DFT results

According to r2SCAN+rVV10, SnAgLa3Se7 in P6_3, No. 173 has a vibrational Helmholtz energy A_vib at 50 K of 22 meV atom⁻¹, a vibrational Helmholtz energy A_vib at 100 K of 16 meV atom⁻¹, a vibrational Helmholtz energy A_vib at 200 K of -9 meV atom⁻¹, a vibrational Helmholtz energy A_vib at 298 K of -46 meV atom⁻¹, a vibrational Helmholtz energy A_vib at 600 K of -204 meV atom⁻¹ and a vibrational Helmholtz energy A_vib at 1000 K of -472 meV atom⁻¹. According to r2SCAN+U, Ni3Mg5O8 in R-3m, No. 166 (absolute temperature 600 K) has a wavenumber below which vibrational modes carry 50% of the heat current of 110 cm⁻¹ and a wavenumber below which vibrational modes carry 90% of the heat current of 347 cm⁻¹. At the DFT (r2SCAN) level, C4H4Li2O6 in Cc, No. 9 (remark: signs depend on the cell's orientation) shows a second harmonic generation (SHG) coefficient d11 of -1.45 pm/V, a second harmonic generation (SHG) coefficient d13 of -0.70 pm/V, a second harmonic generation (SHG) coefficient d33 of -0.47 pm/V, a second harmonic generation (SHG) coefficient d31 of -0.47 pm/V, a second harmonic generation (SHG) coefficient d12 of -0.22 pm/V and a second harmonic generation (SHG) coefficient d32 of 0.10 pm/V. According to DFT (r2SCAN), SnCaSr in Pnma, No. 62 has an average linear coefficient of thermal expansion (CTE) at 100 K of 12.7 ×10⁻⁶ K⁻¹, an average linear coefficient of thermal expansion (CTE) at 200 K of 15.0 ×10⁻⁶ K⁻¹, an average linear coefficient of thermal expansion (CTE) at 300 K of 15.5 ×10⁻⁶ K⁻¹, an average linear coefficient of thermal expansion (CTE) at 400 K of 15.7 ×10⁻⁶ K⁻¹, an average linear coefficient of thermal expansion (CTE) at 500 K of 15.8 ×10⁻⁶ K⁻¹ and an average linear coefficient of thermal expansion (CTE) at 700 K of 15.9 ×10⁻⁶ K⁻¹.